Computed values

Q: What does optB88-vdW//rev-vdW-DF2 give for the reaction Co(CH2CHCH2)(CO)3* → Co(CH2CHCH)(CO)3* + H* on Co/Si-terminated CoSi(100) precovered with 2.6 N(CH3)2 per nm² (1.56 nm² cell) (remark: the same calculation in rev-vdW-DF2 missed its lab check on clean surfaces' barriers)?
A: The E_TS relative to the gas-phase reactant is -1.22 eV and the difference in gas-referenced transition-state energy between the covered and clean surfaces (covered − clean) is 0.18 eV.

Q: What does DFT-HSE06 give for As on N's site next to Sc on Ga's site in wurtzite GaN in P63mc (charge +2, spin 1, about Cs symmetry, nucleus: N with 4 Ga at 1.91 to 1.97 Å, 3.23 Å from the atom with the most spin, mean of 4 alike)?
A: The ¹⁴N isotropic hyperfine coupling constant is 3.59 MHz, the dipolar hyperfine coupling T of ¹⁴N (A∥ = A_iso + 2T) is 2.66 MHz, the C_Q(¹⁴N) is -0.49 MHz, the quadrupolar asymmetry parameter η_Q is 0.77, the site spin magnetisation (Voronoi-cell integration) is 0.100 electrons and the N_s↑ − N_s↓ in the atom's PAW sphere is 0.004 electrons.

Q: What does r2SCAN+rVV10 on rescaled rev-vdW-DF2 geometries give for subsurface C_i in NiAl(100) (Al termination) (C: 1.5 at./nm², strongest-binding site 2.15–4.3 Å deep) (remark: the same calculation in rev-vdW-DF2 missed its lab check on pure metals; the clean slab may be magnetic)?
A: The carbon absorption energy from CH4 gas with release of 2 H2 to the gas phase (positive = endothermic) is 4.28 eV.

Q: What does DFT-r2SCAN give for an In atom (bonded to 5 O; 3.65 Å from the defect) at an O vacancy holding one H (charge +1; as H on metal; the missing O was bonded to 4 Zn; nearest metals Zn at 1.9 Å, Zn at 2.0 Å, Zn at 2.1 Å, Zn at 2.7 Å and Zn at 3.4 Å) in amorphous In-Zn-O with In:Zn = 1:3 (remark: not checked against measurements; a learned potential made the glass; without the cell's charged background, about 0.2 eV higher per unit of positive charge; with the core hole its sign may differ)?
A: The initial-state In 1s core-level binding energy shift relative to the In average in the defect-free film is 0.26 eV and the initial-state In 1s core-level binding energy shift relative to the same atom in the defect-free structure is 0.06 eV.

Task: estimate the HSE06-D3(BJ)//r2SCAN+rVV10 with a ωB97M-V cluster correction result for the reaction Si-H* + Ge(OEt)4 → Si-Ge(OEt)3* + EtOH (ligand exchange on a hydrogen-ended surface) on Si(100)-(2×1), with one H on each dimer atom (1.18 nm² cell) (remark: not checked against measurements).
Answer: E_ads before reaction (negative = bound) -0.68 eV, E_rxn (non-interacting reactants to non-interacting products) -0.45 eV, energy of the adsorbed products relative to the separated reactants, prior to desorption -1.04 eV and energy change on desorption of the product molecule (adsorbed → gas) 0.59 eV

Q: What does RPBE//rev-vdW-DF2 give for the reaction Ni(iPr-dad)2* → Ni(CH3CH(CH3)NCHCHNC(CH3)CH3)(iPr-dad)* + H* on Ni/Si-terminated NiSi(111) precovered with 0.6 iPr-dad per nm² (1.54 nm² cell, iPr-dad: 1,4-diisopropyl-1,4-diazabutadiene) (remark: any barrier to entering the layer is left out)?
A: The E_TS relative to the gas-phase reactant is 2.09 eV.

Q: What does r2SCAN+rVV10//rev-vdW-DF2 give for the reaction Ir(hfac)(CO)2* → Ir(CO)2* + hfac* on Ir(111) precovered with 6.2 CH3 per nm² (1.61 nm² cell, hfac: hexafluoroacetylacetonate) (remark: the same calculation in rev-vdW-DF2 missed its lab check on clean surfaces' barriers; the barrier may be too high, as the path starts above the reactants' lowest state; the clean surface's value is doubtful)?
A: The difference in gas-referenced transition-state energy between the covered and clean surfaces (covered − clean) is 2.27 eV.

Task: estimate the r2SCAN+rVV10 result for In-doped polar orthorhombic HfO2 (Pca2₁) with In on 6.25% of cation sites and charge-compensating vacancies on 1.56% of O sites ((111) film, +2% biaxial strain, one Hf30In2O63 SQS, lowest-barrier unconstrained switching path found, 32 f.u.).
Answer: V/N_cation at the transition state 33.70 Å^3 and calculated band gap (at the transition state) 4.03 eV

Task: estimate the DD-r2SCAN result for the complex formed by an Al-for-Si substitution and a H interstitial in α-quartz SiO2 (μ_tot(q = 0) = 0 μB, μ_tot(q = -1) = 1 μB) (remark: one charge is never the lowest (negative U); from an extrapolated curve; such values missed their lab check).
Answer: Franck–Condon shift d_FC in charge state -1, from the geometry of charge state 0 4.02 eV

Task: estimate the transition-state theory on rev-vdW-DF2//r2SCAN+rVV10 result for the etch step Br2(g) → Br (on a further Ge) + Br (on the site's own Ge), with the surface's Ge-Ge and Ge-Ge (the named bond) parted (the first reaction of Br2 near the Ge-Ge back bond of (*Ge)2GeBr2; once the site has reacted with 1 HBr) on Ge(111) with a full layer of H, one on each top Ge atom (1.25 nm² surface cell) (remark: r2SCAN+rVV10 missed its lab check on barriers; a lower path may exist; another bond may react more easily).
Answer: common logarithm of the reaction frequency per free site in s⁻¹ at 25 °C, gas supplied at 1 Torr -0.2, common logarithm of the reaction frequency per free site in s⁻¹ at 250 °C, gas supplied at 1 Torr 0.9, common logarithm of the reaction frequency per free site in s⁻¹ at 600 °C, gas supplied at 1 Torr 1.7, log10 k (k in s⁻¹) at 25 °C, starting from the adsorbed state 2.8, log10 k (k in s⁻¹) at 250 °C, starting from the adsorbed state 7.1 and log10 k (k in s⁻¹) at 600 °C, starting from the adsorbed state 9.3

Task: estimate the DFT-r2SCAN result for an O atom (bonded to 2 In and 2 Ga; 3.24 Å from the defect) at an O vacancy holding one H (charge -1; as H on metal; the missing O was bonded to 1 In, 2 Ga and 1 Zn; nearest metals Ga at 1.6 Å, Ga at 1.6 Å, Zn at 2.1 Å, In at 2.1 Å and In at 3.7 Å) in amorphous In-Ga-Zn oxide (In:Ga:Zn = 2:1:1) (remark: such values missed their lab check; a learned potential made the glass; it may ionize in a larger cell; metals trap two of the electrons, and in HSE06 such forms are almost never as stable as charge +1; the sign means little, as η is near 1).
Answer: ¹⁷O NMR quadrupolar coupling parameter C_Q 2.02 MHz and η_Q 0.99

Task: estimate the HISS result for F-decorated O vacancy near the interface of amorphous SiO2 on amorphous InGaZnO4 (0.1 Å deep in a-SiO2, measured from interface 2) (remark: one site in one model; one charge is only metastable; the glass itself may hold the carrier; the same calculation in HSE06 missed its lab check).
Answer: trap energy E_T − E_V for the +1/0 transition, with respect to the a-InGaZnO4 valence band 4.13 eV

Task: estimate the DFT-HSE06 result for interstitial O near the interface of amorphous HfO2 on amorphous InGa3Zn2O8 (6.3 Å into the amorphous InGa3Zn2O8 from interface 1, bonded to 1 Ga + 1 O at charge +1, bonded to 1 Ga + 1 In + 2 Zn at charge -2, Fermi level at the VBM of amorphous InGa3Zn2O8, against O2 molecules) (remark: one site in one model; includes a wider rearrangement of the stack; the defect moves or rebonds away from this site; not converged with the cell's size; its depth differs with its charge; not checked against measurements).
Answer: ΔH_f (q = -1) 3.57 eV

Q: What does LAK on r2SCAN geometries give for a Ga atom (bonded to 5 O; to 4 O without the defect; 3.76 Å from the defect) at interstitial H (charge -1; as a hydroxyl; nearest metals In at 2.3 Å, Zn at 2.3 Å, Zn at 2.6 Å, In at 2.7 Å and In at 2.8 Å) in In-Ga-Zn oxide (amorphous, 3:1:1 metal atomic ratio) (remark: such values missed their lab check; a learned potential made the glass; it may ionize in a larger cell; metals trap two of the electrons, and in HSE06 such forms are almost never as stable as charge +1)?
A: The C_Q (e²qQ/h) of ⁷¹Ga is -23.1 MHz.

Q: What does transition-state theory on HSE06//r2SCAN+rVV10 with r2SCAN+rVV10's prefactor give for a single Ta atom adsorbed on monolayer 1T-ZrS2 (remark: the same calculation in r2SCAN+rVV10 missed its lab check on barriers; the program warned about an electronic state; may depend on the cell and k-mesh)?
A: The site-to-site jump frequency per path along the easiest direction at 25 °C is 1.4e-09 s⁻¹, the site-to-site jump frequency per path along the easiest direction at 100 °C is 2.9e-05 s⁻¹, the site-to-site jump frequency per path along the easiest direction at 250 °C is 2.4 s⁻¹ and the site-to-site jump frequency per path along the easiest direction at 400 °C is 1300 s⁻¹.

Task: estimate the HSE06 on r2SCAN geometries result for a Ga atom (neighbours O at 1.83, 1.85 and 1.87 Å; H at 1.61 Å; nearest metal Zn at 2.97 Å; 1.61 Å from the defect) at an O vacancy holding one H (charge -1; as H on metal; the missing O was bonded to 1 In, 1 Ga and 2 Zn; nearest metals Ga at 1.9 Å, Zn at 2.1 Å, In at 2.4 Å, Zn at 2.6 Å and In at 3.3 Å) in In-Ga-Zn oxide (amorphous, 1:1:4 metal atomic ratio) (remark: such values missed their lab check; a learned potential made the glass; it may ionize in a larger cell; metals trap two of the electrons, and in HSE06 such forms are almost never as stable as charge +1; the sign means little, as η is near 1).
Answer: C_Q (e²qQ/h) of ⁷¹Ga -7.5 MHz and η_Q 0.95

Q: What does HSE06 on r2SCAN geometries give for an In atom (bonded to 5 O and 1 H; to 6 O without the defect; 1.96 Å from the defect) at an O vacancy holding one H (charge +1; as H on metal; the missing O was bonded to 3 In; nearest metals In at 1.9 Å, In at 2.3 Å, In at 2.6 Å, Zn at 3.3 Å and Zn at 3.3 Å) in amorphous In-Zn-O with In:Zn = 1:1 (remark: such values missed their lab check, which had only other elements; a learned potential made the glass; includes a lasting rearrangement of the glass)?
A: The ¹¹⁵In nuclear quadrupole coupling constant (C_Q) is 95 MHz.

Task: estimate the r2SCAN+rVV10 result for the polar Pca2₁ phase of ZrO2 with 6.25 cat.% La and 6.25 cat.% Ta (uniform switching with polar-spacer interchange, (001) film, ε_biax = +2%, one quasirandom Zr28La2Ta2O64 cell).
Answer: mean anion displacement relative to the cations 0.499 Å and mean effective charge of an anion over its switching displacement -1.89 e

Task: estimate the r2SCAN with a full core hole result for an O atom (neighbours Ga at 1.87 Å (which has 4 O), Ga at 1.88 Å (4 O), Ga at 1.91 Å (4 O)) in amorphous Ga-Zn-O with Ga:Zn = 1:2 (non-defective cell, melt-quench realization 3, spectrum broadened by 1 eV, photon energies calibrated using the experimental ZnO peak) (remark: not checked against measurements; a learned potential made the glass).
Answer: absolute height of the 1st of 2 peaks in the oxygen K-edge absorption spectrum 1.42 Mb and O K-edge XAS peak cross-section (peak 2 of 2) 0.33 Mb

Task: estimate the r2SCAN on HSE06 geometries result for Mg on Zn's site next to Sn on Zn's site in wurtzite ZnO in P63mc (charge +1, spin 1/2, about Cs symmetry, nucleus: O with 1 Mg at 1.96 Å and 3 Zn at 1.97 to 2.02 Å, 3.18 Å from the atom with the most spin) (remark: probably depends on the cell's size).
Answer: e²qQ/h for ¹⁷O 2.06 MHz and site spin magnetisation (Voronoi-cell integration) 0.012 electrons

Q: What does r2SCAN on HSE06 geometries give for a Ni-for-La substitution in hexagonal La2O3 (charge -1, spin 1, about C3v symmetry, nucleus: Ni with 4 O at 2.00 to 2.03 Å, part of the defect and with the most spin) (remark: not checked against measurements)?
A: The nickel-61 quadrupolar coupling constant C_Q is 16.1 MHz.

Task: estimate the r2SCAN+rVV10 result for initially bare tetragonal SrTiO3(001), TiO2-ended, after adsorbing 5.0 HBr per nm² (1.21 nm² cell) (remark: a rebuilt layer, which a real surface needn't reach; from a provisional projection).
Answer: mean ICOHP per Br–Ti bond, added Br with 1 Ti neighbours -3.55 eV and average Br–Ti ICOBI of added Br atoms coordinated to 1 Ti 0.75

Task: estimate the PBEsol on r2SCAN geometries result for an Y-for-Sc substitution in Al3 Sc1 in Pm-3m (remark: not checked against measurements).
Answer: solution energy of Y relative to bulk Y and bulk Sc 0.23 eV

Task: estimate the PBEsol ΔSCF on r2SCAN+rVV10 geometries result for a Cl atom (bonded to Zr; accepting an H bond from N; one of 2 alike) of intact adsorbed ZrCl4 on β-Si3N4(10-10) with 4.5 NH2 and 4.5 NH per nm² (coverage 0.76 per nm²) (remark: not checked against measurements).
Answer: Cl 2p3/2 BE shift (reference: Cl attached to Zr in ZrCl4 vapor) -3.26 eV

Task: estimate the HSE06 on r2SCAN geometries result for BP:Ge (F-43m, [Ge] = 1.3×10²¹ cm⁻³, 3.12% of the P sublattice) (periodic neutral impurities, r2SCAN lattice of the undoped host, spin-orbit coupling neglected) (remark: this method missed its lab check).
Answer: calculated change in E_g on adding as many holes to the undoped host in jellium -0.018 eV, optical mass of the pristine host at the same hole density with compensating jellium 0.411 m_0 and unscreened Drude plasma frequency of the pure host with equivalent jellium-compensated hole doping 2.12 eV

Q: What does DFT-HSE06 give for a near-interface Ga dangling bond backed by three N, HfO2 on GaN(0001) (0.7 Å into the GaN from interface 1, the Ga face, (0001), of GaN against HfO2, total charge 0, reaction: Ga• + HF → Ga-F + H) (remark: one path at one site in one model; the released atom ends up bonded, not free; not checked against measurements)?
A: The energy change from the isolated neutral dangling bond and gaseous HF to the initial state is 0.00 eV and the energy of the transition state with respect to the neutral dangling bond plus free HF is 0.77 eV.

Q: What does binary-encounter-Bethe (BEB) theory on G0W0 levels//ωB97X-D3(BJ) give for gaseous AlH(iPr) (name: hydrido(isopropyl)aluminium) (remark: this method missed its lab check)?
A: The peak total electron-impact ionisation cross-section is 13.3 Å².

Task: estimate the DFT-r2SCAN result for an In atom (bonded to 4 O and 1 H; to 6 O without the defect; 1.77 Å from the defect) at an O vacancy holding one H (charge -1; as H on metal; the missing O was bonded to 1 In, 1 Ga and 2 Zn; nearest metals Zn at 1.3 Å, Ga at 1.9 Å, Zn at 1.9 Å, In at 2.6 Å and Ga at 3.2 Å) in a-InGaZnO4 (cooling rate 3 K/ps) (remark: such values missed their lab check, which had only other elements; a learned potential made the glass; it may ionize in a larger cell; metals trap two of the electrons, and in HSE06 such forms are almost never as stable as charge +1).
Answer: ¹¹⁵In nuclear quadrupole coupling constant (C_Q) -393 MHz and η_Q 0.54

Task: estimate the ωB97M-V//r2SCAN+rVV10 result for the ligand transfer F* + B(CH3)3 → CH3* + BF(CH3)2, which hands CH3 to a top Al atom (originally bonded to 4 F and 2 O) on amorphous AlOF (1.39 nm² cell) (remark: not checked against measurements; includes a rearrangement after desorption; one site of one small amorphous model; the starting site has a lower form).
Answer: energy of the desorbed gaseous product relative to its adsorbed state -0.19 eV

Q: What does HSE06 ΔSCF on r2SCAN+rVV10 geometries give for an Al atom (in AlCl2; bonded to 2 Cl, and to 3 O of the surface) of the adsorbed product of the step O-H* + AlCl3 → O-AlCl2* + HCl on a-Ta2O5 functionalized with OH at 4.7 groups/nm² (areal coverage of 0.79 per square nanometer) (remark: its lab check passed, but had no case like this; one small patch, and a learned potential made the glass; the surface is metastable, as it has a lower form; its calibration, in a metal, may not carry over; the product may have lower forms)?
A: The E_B(Al 2p3/2) (adsorbate-free surface E_vac = 0, calibrated to one experimental line) is 79.20 eV.

Q: What does DFT-r2SCAN give for P migration by the interstitial mechanism in TiSi2 in Cmcm (at rest P takes a site of Si and pushes that atom out, at the highest saddle for diffusion along [001], P next to 4 Si and 4 Ti, host Si displaced off the lattice sites)?
A: The partial charge on phosphorus from Bader analysis is -1.80 e and the P Bader volume is 17.8 Å^3.

Task: estimate the harmonic transition-state theory on optB88-vdW//rev-vdW-DF2 result for the reaction Ni(CH2CHCH2)(Cp)* → Ni(CH2CHCH)(Cp)* + H* on Ni-terminated δ-Ni2Si(100) (axes b < a < c) precovered with 13.4 Si per nm² (1.05 nm² cell) (remark: the same calculation in rev-vdW-DF2 missed its lab check on clean surfaces' barriers; the surface itself rearranges; may be too fast, as any rise to the separated fragments isn't counted).
Answer: log10(k_1/s⁻¹), forward step, T = 200 °C -3.0, log10(k_1/s⁻¹), forward step, T = 300 °C -0.1, log10(k_1/s⁻¹), forward step, T = 400 °C 1.9 and log10 of the reaction probability per incident gas molecule at 300 °C 0.0